Computed values

LAK on r2SCAN geometries run on amorphous InGaZnO4 (cooled at 270 K/ps), In atom (bonded to 6 O at 2.03 to 2.27 Å), defect-free, quenched sample 3 (remark: such values missed their lab check, which had only other elements; a learned potential made the glass) finished: C_Q(¹¹⁵In) = 233 MHz